{"formula": "Y3MgN", "sg": "Pm-3m, No. 221", "xc": "DFT (PBEsol)", "mass density [g/cc]": 4.52, "density of states at the Fermi energy [per eV per atom]": 1.00}
{"formula": "Li2Mg3As3", "sg": "I-4m2, No. 119", "xc": "DFT (r2SCAN)", "mass density [g/cc]": 2.99, "formation energy ΔEcp relative to the most competing phases [meV atom⁻¹]": 141, "cohesive energy [eV atom⁻¹]": 2.81, "density of states at the Fermi energy [per eV per atom]": 0.49}
{"formula": "ZrGa2", "sg": "Fd-3m, No. 227", "xc": "DFT (PBE)", "mass density [g/cc]": 7.35, "formation energy ΔEcp relative to the most competing phases [meV atom⁻¹]": 90, "cohesive energy [eV atom⁻¹]": 4.29, "density of states at the Fermi energy [per eV per atom]": 0.19}
{"formula": "NiAs-type PtSn", "sg": "P63/mmc", "experiment": "density = 13.18 g/cm³ (niggliite, nickeline group)", "xc": "DFT (r2SCAN)", "mass density [g/cc]": 12.84, "formation energy ΔEcp relative to the most competing phases [meV atom⁻¹]": -103, "cohesive energy [eV atom⁻¹]": 5.08, "density of states at the Fermi energy [per eV per atom]": 0.34}
{"formula": "Rb3LuP2", "sg": "Ibam, No. 72", "xc": "r2SCAN+rVV10", "mass density [g/cc]": 3.85, "formation energy ΔEcp relative to the most competing phases [meV atom⁻¹]": 9, "cohesive energy [eV atom⁻¹]": 3.16}
{"formula": "ScAu2", "sg": "I4/mmm, No. 139", "xc": "DFT (r2SCAN)", "mass density [g/cc]": 13.27, "formation energy ΔEcp relative to the most competing phases [meV atom⁻¹]": -94, "cohesive energy [eV atom⁻¹]": 4.50, "density of states at the Fermi energy [per eV per atom]": 0.34}
{"formula": "rubidium metasilicate", "sg": "Cmcm, No. 63", "xc": "DFT (r2SCAN)", "mass density [g/cc]": 3.72, "formation energy ΔEcp relative to the most competing phases [meV atom⁻¹]": 28, "cohesive energy [eV atom⁻¹]": 4.92}
{"formula": "In2S3", "sg": "P-3m1", "experiment": "In2S3 (β, I41/amd): density = 4.63 g/cm³ (300 K)", "xc": "optB86b-vdW", "mass density [g/cc]": 4.42, "formation energy ΔEcp relative to the most competing phases [meV atom⁻¹]": 28}
{"formula": "Na2BaO", "sg": "P4/nmm, No. 129", "xc": "r2SCAN+rVV10", "mass density [g/cc]": 2.89, "cohesive energy [eV atom⁻¹]": 3.18, "density of states at the Fermi energy [per eV per atom]": 0.262}
{"formula": "orthorhombic calcium hydride", "experiment": "density = 1.9 g/cm³ (distorted PbCl2 type), cohesive energy = 2.75 eV per atom", "xc": "DFT (r2SCAN)", "mass density [g/cc]": 1.98, "formation energy ΔEcp relative to the most competing phases [meV atom⁻¹]": -350, "cohesive energy [eV atom⁻¹]": 2.92}
{"formula": "ordered LiMg0.5Hg0.5Sb", "sg": "I-42d, No. 122", "xc": "optB86b-vdW", "mass density [g/cc]": 5.42}
{"formula": "YRhP", "sg": "Pnma, No. 62", "xc": "BEEF-vdW", "mass density [g/cc]": 7.10, "density of states at the Fermi energy [per eV per atom]": 0.64}